DFT results

Formula & Space group & Case & Theory & Remark & Result \\
\hline
one Ta atom on free-standing pristine monolayer 1H-WSe2, at 2% biaxial tension & - & at the transition state for passing through & r2SCAN+rVV10 & the top is a crossing of two electronic states & normal distance to the central plane of the 2D layer 2.92 Å; Bader charge of Ta 0.89 e; nearest-neighbour Ta–Se distance 2.44 Å; nearest-neighbour Ta–W distance 2.93 Å; deformation energy of the sheet 0.90 eV \\
gas-phase dissociative electron attachment e⁻ + Cr(CO)5(CNMe) → Cr(CO)5⁻ + CNMe & - & CNMe: methyl isocyanide & ωB97M-V//ωB97X-D3(BJ) & not checked against measurements & thermochemical reaction threshold ΔE(0 K) -0.08 eV \\
amorphous In-Ga-Zn oxide (In:Ga:Zn = 3:2:1) & - & O atom (neighbours In at 2.09 Å (which has 5 O), In at 2.09 Å (5 O), Zn at 2.17 Å (5 O), In at 2.39 Å (7 O)), defect-free, quenched sample 6 & HSE06 ΔSCF on r2SCAN geometries & not checked against measurements; a learned potential made the glass & O 1s core-level binding energy shift relative to the O average in the defect-free film 0.15 eV \\
amorphous gallium zinc oxide with an atomic Ga:Zn ratio of 1:2 & - & Zn atom (bonded to 4 O; 2.90 Å from the defect) at interstitial H (charge -1; as a hydroxyl; nearest metals Zn at 2.4 Å, Zn at 2.4 Å, Ga at 2.5 Å, Zn at 2.9 Å and Zn at 3.1 Å) & DFT-r2SCAN & not checked against measurements; a learned potential made the glass; metals trap two of the electrons, and in HSE06 such forms are almost never as stable as charge +1; includes a lasting rearrangement of the glass; without the cell's charged background, about 0.2 eV higher per unit of positive charge; with the core hole its sign may differ & initial-state zinc 1s core-electron binding energy minus its mean value in the film without defects -0.10 eV; initial-state Zn 1s core-level shift (CLS) from the same atom's binding energy in the pristine structure 0.32 eV \\
freestanding Hf$_{0.5}$Zr$_{0.5}$O$_2$ membrane with (010) faces and 6 cation layers, derived from the polar oIII polymorph (Pca2_1) & - & P$_s$ along c, interleaved Hf and Zr atomic layers, double-sided HF adsorption, 1 per side per 27 Å² cell & HSE06 on r2SCAN+rVV10 geometries & not checked against measurements; the bare film is only metastable; sensitive to the arrangement of H & ionization energy shift with respect to the bare film (referenced to the bulk band edge, average of both faces) 0.48 eV \\
pristine platinum (111) substrate & - & C atom (bonded to O and 2 C) of intact adsorbed acetylacetone (enol), θ = 0.94 nm⁻² & PBEsol ΔSCF on r2SCAN+rVV10 geometries & not checked against measurements & core-level C 1s binding-energy shift (relative to C bonded to O and 2 C in gaseous Hacac, 1.31, 1.38 and 1.49 Å from its heavy neighbours, after adding the adsorbate-free surface's work function) -1.24 eV \\
Cu & Fm$\bar{3}$m & Co impurity on the (100) surface, unreconstructed vicinal (9 $\bar{1}$ 1) surface, steps along [011], terrace width 11.4 Å, one Co per 7.6 Å of step length, Co substituting for a surface-layer Cu atom in the middle of the terrace & RPBE on rescaled PBEsol geometries & - & Co magnetic moment 1.8 Bohr magnetons \\
rhombohedral perovskite AlLaO$_3$ & - & defect pair of Ca at the La position and Ca at the La position, minimum-energy configuration at every charge state & DFT-HSE06 & rough, as the host's stress is far from linear; not checked against measurements & d(E$_T$ − E$_V$)/dp, 0/-1 level -22 meV/GPa; rate of change with pressure of E$_C$ − E$_T$ for the (0/-1) level 13 meV/GPa \\
AlN & - & defect pair of Ga at the Al position and a missing N atom, total magnetization (μB): 1 for q = +2, 0 for q = +1 & DFT-r2SCAN & this method missed its lab check & (2+/+) CTL above the VBM 0.31 eV; (2+/+) CTL below the CBM 4.59 eV \\
indium-doped rocksalt ZnO, dopant site fraction 8.33%, compensating cation-vacancy site fraction 4.17% & - & zero stress, one Zn$_{42}$In$_4$O$_{48}$ special quasirandom structure (SQS) & DFT (LDA) & the same calculation in r2SCAN+rVV10 missed its lab check & E − E$_{wz}$ 132.1 meV per formula unit \\
hydroxylated m-HfO$_2$($\bar{1}$11) slab with 2.3 singly coordinated and 2.3 bridge-bonded OH groups per nm² of surface & - & surface Hf atom (bonded to 6 O, and to O of the adsorbate; 1.9 Å below the adsorbate-free surface's top heavy atom; one of 2 alike) beside the adsorbed product of the step Fe(CO)5 → Fe(CO)4* + CO, θ = 0.76 nm⁻² & r2SCAN ΔSCF on r2SCAN+rVV10 geometries & its lab check passed, but had no case like this; the product may have lower forms; less sure, as electrons probably drifted into a level that the hole pulls down; less sure for a transition metal in a compound & hafnium 4f7/2 core-electron binding energy shift (ΔCEBE) from the same level in the substrate 0.23 eV; core-hole screening contribution to the Hf 4f7/2 BE shift relative to the substrate signal 0.09 eV \\
wurtzite GaN & P63mc & Al on Ga's site next to Zn on Ga's site, charge -1, atom: N with 1 Al at 1.85 Å, 2 Ga at 1.91 to 1.92 Å and 1 Zn at 2.03 Å, 1.9 Å from the defect & DFT-r2SCAN & - & ground-state q$_{Bader}$(N) -1.81 e; change in N Bader charge relative to the perfect crystal -0.20 e \\